First-principles data

| Compound | Space group | System | Method | Remark | Result |
|---|---|---|---|---|---|
| Y3WO6(BO3) | P63 | at 600 K | r²SCAN | - | κ_lat 1.6 W m⁻¹ K⁻¹; isotopically pure κ_ph 1.7 W m⁻¹ K⁻¹; polycrystalline lattice thermal conductivity (100 nm grain size) 1.5 W m⁻¹ K⁻¹; lattice thermal diffusivity 0.52 mm²/s; heat capacity at constant volume (C_v) 3.14 MJ/(m³ K); heat-capacity-weighted phonon–phonon linewidth in per cent of frequency 5.6 |
| rhombohedral NiBr₂ | R3̄m, no. 166 | - | r²SCAN+U+rVV10 | - | rms displacement of Ni along c at 298 K 0.125 Å; √⟨u_⊥c²⟩ of Ni at 298 K 0.096 Å; rms displacement of Br along c at 298 K 0.118 Å; √⟨u_⊥c²⟩ of Br at 298 K 0.103 Å |
| InAlP2 | I-42d | at 300 K | r²SCAN | - | median mean free path of heat-carrying phonons 880 nm; median v_g (heat carriers) 3.1 km s⁻¹; median τ of heat-carrying phonons 240 ps |
| MgF2 | Pbcn | at 600 K | r²SCAN | - | phonon frequency below which 50% of the heat is carried 126 cm⁻¹; phonon frequency below which 90% of the heat is carried 336 cm⁻¹ |
| YZnSn | P63/mmc | electrons | r²SCAN + SOC | The undoped crystal's own electrons and holes change the coefficient by 10 μV/K or more up to 10²¹ per cm³ at 300 K, up to 10²¹ at 600 K and up to 10²¹ at 900 K, and the second set's often at heavier doping and lower temperature too. Those values hang on the overlap, and on giving electrons and holes the same relaxation time. r2SCAN can close a real gap. HSE06 gives these bands no gap | S (900 K, doping 1e+18 cm⁻³) -27 uV/K; S (900 K, doping 1e+19 cm⁻³) -28 uV/K; S (900 K, doping 1e+20 cm⁻³) -28 uV/K; S (900 K, doping 1e+21 cm⁻³) -28 uV/K |
| orthorhombic CsTmCdTe₃ | Cmcm, no. 63 | for T = 300 K | r²SCAN+rVV10 | - | median mean free path of heat-carrying phonons 16 nm; median v_g (heat carriers) 1.3 km s⁻¹; median τ of heat-carrying phonons 12 ps |
| monoclinic BaAg₂SnSe₂S₂ | C2, no. 5 | - | r²SCAN + SOC | The undoped crystal's own electrons and holes change the coefficient by 10 μV/K or more up to 10¹⁸ per cm³ at 900 K, and the second set's often at heavier doping and lower temperature too. Those values hang on the gap, and on giving electrons and holes the same relaxation time. r2SCAN usually makes a gap too narrow. HSE06 gives these bands a gap of 1.10 eV | S (undoped, highest-σ direction, 300 K) -308 uV/K; S (undoped, highest-σ direction, 600 K) -169 uV/K; S (undoped, highest-σ direction, 900 K) -97 uV/K; undoped Seebeck coefficient along the second-best conducting direction at 300 K 10 uV/K; undoped Seebeck coefficient along the second-best conducting direction at 600 K 36 uV/K; undoped Seebeck coefficient along the second-best conducting direction at 900 K 74 uV/K |
| In3AlAs4 | P-43m | Al 2p core level, reference: aluminium, in space group 225 | r²SCAN | - | core-electron binding energy (CEBE) measured from the VB top 72.94 eV; core-level shift (CLS) 0.24 eV; core-level binding energy shift due to initial-state effects -0.31 eV; final-state contribution to the CLS 0.55 eV |